DFT results

We ran DFT-PBEsol on the band of the bend of OH bonded to Ge (3 modes per cell) at the reacting site before the step O-H* + Hf(NEtMe)4 → O-Hf(NEtMe)3* + HNEtMe on Ge(100)-(2×1) with coadsorbed OH and H (one pair per dimer, all OH along one edge of the dimer row) (cell area 1.3 nm²) (remark: not checked against measurements; rough, from few k-points) and found that its IR band intensity per simulation cell (sum over both field directions parallel to the surface) is 710 km/mol.

When a pair of neutral Na and Tl atoms in vacuum (lowest-lying state found, central collision (b = 0), energy in the centre-of-mass frame) is calculated with scalar-relativistic ωB97M-V (remark: not checked against measurements; lacks spin-orbit coupling, which matters here), the minimum interatomic separation R_min in a collision at 1 eV is 2.219 Å, the minimum interatomic separation R_min in a collision at 3 eV is 1.961 Å, the minimum interatomic separation R_min in a collision at 10 eV is 1.619 Å, the minimum interatomic separation R_min in a collision at 30 eV is 1.326 Å and the minimum interatomic separation R_min in a collision at 100 eV is 1.039 Å.

When SiH4 adsorbed on amorphous HfO2 with 6.7 OH per 100 Å² of surface (supercell area 1.19 nm², p_gas = 10 Pa) is calculated with transition-state theory on HSE06-D3(BJ)//r²SCAN+rVV10 (remark: not checked against measurements; one patch of a glass that a learned potential made), the log10 of the equilibrium fractional coverage by the intact molecule at 250 °C, ignoring reactions is -5.9.

We ran r²SCAN+rVV10 on one Ta atom on free-standing monolayer 1H-MoSe2 with one Mo vacancy (where it lands, in a periodic sheet of 80 atoms) and found that its E_HOMO vs. vacuum level on the side with the atom is -5.56 eV and its E_LUMO − E_vac (atom side) is -5.40 eV.

We ran r²SCAN+rVV10 on polar Pca2₁ Hf0.5Zr0.5O2 with cation-site fractions of 12.5% In and 12.5% Ta (no applied stress, one SQS realization with cell contents Hf12Zr12In4Ta4O64) (remark: not checked against measurements) and found that its tr(ε∞)/3 is 4.95.

When an O atom (neighbours In at 2.06 Å (which has 5 O), In at 2.17 Å (6 O), Zn at 2.17 Å (5 O), In at 2.18 Å (6 O)) in amorphous In-Ga-Zn-O (In:Ga:Zn = 4:2:3) (undefected host, quenched structure no. 6) is calculated with HSE06 ΔSCF on r²SCAN geometries (remark: not checked against measurements; a learned potential made the glass), the ΔEB(O 1s) with respect to the pristine-film O average is -0.13 eV.

When the reaction cyclo[C(CH2CH3)(SiCl2)CHCHCHCH]* → (EtCp)* + SiCl2* on Ni/Si-terminated NiSi(111) is calculated with r²SCAN+rVV10//rev-vdW-DF2 (remark: not checked against measurements), the reaction energy for separately adsorbed reactants and products is -0.73 eV.

When the gas-phase reaction InH2Me → InH + CH4 is calculated with PBE0-D3(BJ) (remark: not checked against measurements), the enthalpy of activation, ΔH‡, at T = 298 K for one step is 224.5 kJ/mol and the one-step entropy change on activation at 298 K and 1 bar is 2 J/(mol K).

When ZrO2 (polar orthorhombic Pca2₁) doped with Sc on 6.25% of the cation sublattice and charge-balanced by vacancies on 1.56% of O sites (in-plane lattice fixed to the polar phase's (111) plane at -3% biaxial strain, most stable orientation of this phase, one Zr30Sc2O63 special quasirandom structure) is calculated with DFT (LDA) (remark: not checked against measurements), the energy relative to the polar orthorhombic Pca2_1 film is -1.3 meV per formula unit.

When a free-standing (101) film of 6 cation layers cut from rutile (P42/mnm) SnO2 (with 1 × (O replaced by 2 F) on each face per 27 Å² cell) is calculated with r²SCAN+rVV10 (remark: not checked against measurements; the k-mesh can miss a band edge), the IP (average of both sides) is 9.10 eV, the mean electron affinity of the two faces is 7.20 eV and the calculated bandgap (counting any surface states) is 1.90 eV.

We ran ωB97X-D3(BJ) on the gas-phase abstraction Rh(C2H4)2(acac) + OH → Rh(CH3C(O)CHC(CH2)O)(C2H4)2 + H2O (acac: acetylacetonate) and found that its r(C–H) of the reacting bond in the first reactant is 1.10 Å, its MBO of the reacting C–H bond in reactant 1 is 0.96, its atomic charge of Rh in the first reactant from Hirshfeld population analysis is 0.36 e and its Hirshfeld charge q(C) at the first reactant's reaction site is -0.12 e.

We ran ωB97M-V//ωB97X-D3(BJ) on loss of F⁺ from gas-phase GaF2Br⁺ leaving neutral GaFBr (remark: not checked against measurements) and found that its 0 K dissociation energy is 11.20 eV.

We ran transition-state theory on rev-vdW-DF2//r²SCAN+rVV10 on the reaction RuO4 → RuO3* + O* at a full inhibitor layer of butanethiol (bound by BuSH → C4H9S* + ½ H2; 5.6 per nm²), less one molecule per cell, on clean (100) surface of TiN (supercell area 1.78 nm², p_gas = 10 Pa) (remark: not checked against measurements; from a constrained structure, not a true saddle; its electronic state is in doubt; the adsorbed precursor is ionized, so this holds only at about one per cell; the inhibitors move aside, over an unknown barrier; the reference layer relaxed to a lower form; the top may be a constrained point on the way into the layer; with estimated vibrations) and found that its log10 of the net turnover frequency in s⁻¹ at 150 °C, neglecting competing reactions is 0.8, its log10 of the net turnover frequency in s⁻¹ at 250 °C, neglecting competing reactions is 0.8 and its log10 of the net turnover frequency in s⁻¹ at 350 °C, neglecting competing reactions is 0.8.

We ran harmonic transition-state theory on optB88-vdW//rev-vdW-DF2 on the reaction TaCl5* + AlH2* → TaCl4* + AlH2Cl* on Al-terminated Al3Ta(110) (remark: the same calculation in rev-vdW-DF2 missed its lab check on barriers; the program warned about an electronic state) and found that its log10(k_rev/s⁻¹) at 300 °C, per site at unit coverages is -0.9.

We ran scalar-relativistic r²SCAN on a pair of neutral Y and Ru atoms in vacuum (lowest-energy electronic solution found) and found that its excitation energy from the lowest to the next electron configuration found at 1.8 Å is 1 eV and its excitation energy from the lowest to the next electron configuration found at 2 Å is 0.16 eV.

When the H_{O} defect in alpha-gallium(III) oxide (charge state +1, free-carrier scattering neglected, defect concentration 1 × 10²⁰ cm⁻³) is calculated with r²SCAN + T-matrix and Boltzmann transport (remark: this method missed its lab check on dopants that give free carriers; the defect's scattering is probably a little low), the mean phonon-defect scattering rate at 1.5 THz (force-constant perturbation only) is 0.72 ns⁻¹, the mean phonon-defect scattering rate at 2 THz (force-constant perturbation only) is 2.7 ns⁻¹, the mean phonon-defect scattering rate at 3 THz (force-constant perturbation only) is 26 ns⁻¹, the mean phonon-defect scattering rate at 4 THz (force-constant perturbation only) is 50 ns⁻¹, the mean phonon-defect scattering rate at 6 THz (force-constant perturbation only) is 61 ns⁻¹ and the mean phonon-defect scattering rate at 8 THz (force-constant perturbation only) is 52 ns⁻¹.

We ran rev-vdW-DF2 on a bilayer of WSSe (S-W-Se from the bottom) on MoSSe (S-Mo-Se from the bottom) in AbA BcB stacking (bottom-up stacking notation, uppercase anions, strained into a commensurate 1×1 cell) (remark: not checked against measurements) and found that its valence band edge referenced to the upper vacuum level is -4.714 eV and its EC − E_vac,top is -3.574 eV.

We ran r²SCAN+rVV10 on Co adatom on free-standing graphene with a H-passivated six-atom pore (one ring missing), one H on each of the 6 rim atoms (at the relaxed adatom position) and found that its QTAIM charge of Co is 0.44 e, its Hirshfeld moment on Co is 2.66 Bohr magnetons, its net spin magnetization is 3 Bohr magnetons and its distance of closest approach between Co and C atoms is 2.12 Å.

When the aqueous cleavage of the B-O bond of [B(OH)3-OSiH3]⁻ (a cluster model of borosilicate glass) by water (3 further explicit waters, in pure water, dissociative path) is calculated with ωB97M-V/SMD//B3LYP-D4 (remark: this method missed its lab check), the Gibbs energy of activation at 25 °C taken as the largest increase from the reactants or any preceding minimum is 41.7 kJ/mol and the log10 k (Eyring, per bond, k in s⁻¹, 25 °C, pure water) is 5.5.

We ran r²SCAN+rVV10 on a gain peak (mostly the symmetric Ge-H stretch of GeH3 bonded to Si) in the infrared difference spectrum (after less before, reacting groups only, field normal to the surface, 20 cm-1 line width) of the step GeH4(g) → GeH3* + H* (at the two atoms of one dimer (bare Si and bare Si)) on clean Si(001)-2×1 (2.4 nm² cell) (remark: the product may have lower forms) and found that its vibrational frequency in the harmonic approximation is 2119 1/cm.

When the band of the antisymmetric N-H stretch of NH2 bonded to Hf and Si (mixed with the N-H stretch of weakly hydrogen-bonded NH bonded to two Si; one mode per cell) at the reacting site after the step N-H* + Hf(NEtMe)4 → N-Hf(NEtMe)3* + HNEtMe on β-Si3N4(0001) surface terminated with 6.0 NH2 and 6.0 NH per nm² (cell area 1.5 nm²) is calculated with rev-vdW-DF2 (remark: such values missed their lab check in r2SCAN+rVV10; the product may have lower forms), the vibrational frequency in the harmonic approximation is 3416 1/cm.

We ran transition-state theory on r²SCAN+rVV10 on the reaction Si-O + HF → Si-F + H-O of one molecule with one Si-O bond in Si30B8O72 glass (a borosilicate with cation ratio B:Si = 4:15) (single reaction site picked for a low TS: breaking bond 1.62 Å, first shell of attacked Si 4 O, first shell of leaving O 2 Si, angle at leaving atom 130°) (remark: not checked against measurements; the glass is a bond-switching model; may be several orders of magnitude too high; the attacked bond doesn't fully break; no tunnelling or back reaction) and found that its log₁₀ k (k in s⁻¹, from the reactant complex, 25 °C) is -4.8 and its log10 per-bond rate (s⁻¹, equilibrated with 1 bar of gas, 25 °C) is -4.9.

We ran ωB97M-V//ωB97X-D3(BJ) on the gas-phase dissociation of the weakly bound complex RuBr2(CO)4⁻ into RuBr(CO)4 and Br⁻ (remark: not checked against measurements) and found that its 0 K dissociation energy is 1.12 eV.

When the gas-phase dissociation thd → (CH3)3CCCHC(O)C(CH3)3 + O (parent molecule: the neutral radical of the 2,2,6,6-tetramethyl-3,5-heptanedionato ligand) is calculated with ωB97M-V//ωB97X-D3(BJ) (remark: not checked against measurements), the bond dissociation energy at 0 K is 5.41 eV.

When SiH3N(CH3)2* on Si-terminated C54-TiSi2(111) is calculated with RPBE//rev-vdW-DF2 (remark: the same calculation in rev-vdW-DF2 missed its lab check; some starts fell apart, so it may be short-lived), the Ead (negative = bound) is -0.02 eV and the formation energy ΔEf with respect to gaseous CH4, NH3, SiH4 and H2 is 2.11 eV.

We ran ωB97X-D3(BJ) on gaseous BBr3(OMe2)⁻ (doublet, in loosely held pieces, anion of: tribromo(dimethyl ether)boron) and found that its Hirshfeld charge on B is 0.07 e, its min. signed Hirshfeld charge on one Br atom is -0.27 e, its most positive Hirshfeld charge on a single Br atom is -0.25 e, its integrated spin density on the B atom (Hirshfeld partitioning) is 0.00 and its Hirshfeld spin population ρ_spin of each Br is 0.00.

We ran ωB97M-V//ωB97X-D3(BJ) on the gas-phase ion-pair formation e⁻ + Ru(EtCp)Me → RuMe⁺ + EtCp⁻ + e⁻ (remark: not checked against measurements; a ground state's spin is unsure) and found that its thermochemical threshold Eth(0 K) is 9.74 eV.

When gaseous WOF4(AsH3)⁻ (doublet, anion of: (arsine)tetrafluorooxotungsten) is calculated with ωB97X-D3(BJ), the Hirshfeld charge on W is 0.58 e, the Hirshfeld charge on O is -0.39 e, the Hirshfeld partial charge on each fluorine atom is -0.31 e, the Hirshfeld charge on the arsine ligand is 0.05 e, the integrated spin density on the W atom (Hirshfeld partitioning) is 0.83 and the integrated spin density on the O atom (Hirshfeld partitioning) is -0.03.

When Janus WSSe (S-W-Se from bottom to top) on monolayer WSe2 with AbA CaC stacking (bottom-up stacking notation, uppercase anions, strained into a commensurate 1×1 cell) is calculated with rev-vdW-DF2 (remark: not checked against measurements), the electrostatic potential offset between vacuum plateaus (top minus bottom) is 692.6 mV, the interlayer C-mode frequency (rigid-layer approximation) is 14.7 1/cm and the interlayer breathing mode frequency in the rigid-layer approximation is 26.6 1/cm.

When a freestanding 1.13-nm-thick (11-20)-oriented thin film of molybdenum phosphide in P-6m2, No. 187 (number of atomic layers N = 7) is calculated with DFT (r2SCAN) (remark: not checked against measurements; magnetic here, unlike the bulk, perhaps spuriously), the energy per atom relative to the bulk crystal at 0 K is 0.406 eV/atom and the energy relative to bulk, normalised to the nominal surface area (T = 0 K) is 2.55 J/m².

When an O atom (bonded to 1 In, 1 Ga and 1 Zn; 2.84 Å from the defect) at an O vacancy (charge +2; the missing O was bonded to 2 Ga and 1 Zn; nearest metals Zn at 2.1 Å, Ga at 2.7 Å, Ga at 2.9 Å, Ga at 3.3 Å and Ga at 3.3 Å) in amorphous In-Ga-Zn oxide (In:Ga:Zn = 1:2:1) is calculated with LAK on r²SCAN geometries (remark: such values missed their lab check; a learned potential made the glass; includes a lasting rearrangement of the glass), the ¹⁷O quadrupole coupling constant (C_Q) is 4.93 MHz.

When gaseous SiF(OEt) (name: ethoxofluorosilicon) is calculated with B2GP-PLYP-D3(BJ)//ωB97X-D3(BJ) (remark: not checked against measurements), the IE_v is 9.93 eV and the adiabatic ionisation energy is 9.23 eV.